WPtAu (P4/nmm); r2SCAN; V_zz(W) -3.42 ×10²¹ V/m²; V_zz(Pt) 1.24 ×10²¹ V/m²; asymmetry parameter of the electric field gradient at Pt 0.00; V_zz(Au) 6.81 ×10²¹ V/m²; asymmetry parameter of the electric field gradient at Au 0.00
BaAu2Al2 (C2/c); r2SCAN; V_zz(Au) 35.4 ×10²¹ V/m²; asymmetry parameter of the electric field gradient at Au 0.50
La2YPdPt2Sn3 (Amm2); r2SCAN; V_zz(Pt) 33.4 ×10²¹ V/m²; asymmetry parameter of the electric field gradient at Pt 0.10
BaPtAu3 (P63/mmc); r2SCAN; V_zz(Pt) -9.82 ×10²¹ V/m²; asymmetry parameter of the electric field gradient at Pt 0.00